First-principles data

SnGeC12 (space group R3m, no. 160); GFN1-xTB (tight binding); lowest optical-branch frequency at the BZ center (negative for an imaginary mode) 74.46 cm⁻¹
BiAgCa2O4 (space group Pmc21, no. 26); MACE-MPA-0 (machine-learned potential); lowest optical-branch frequency at the BZ center (negative for an imaginary mode) -75.30 cm⁻¹